DD-PBE0 on HSE06 geometries run on diamond cubic Si (space group Fd-3m), Cd on Si's site, charge +1, spin 3/2, about Td symmetry, nucleus: Si with 4 Si at 2.35 to 2.36 Å, 5.97 Å from the atom with the most spin, mean of 12 alike finished: integrated spin magnetization in the atom's Voronoi volume = 0.035 electrons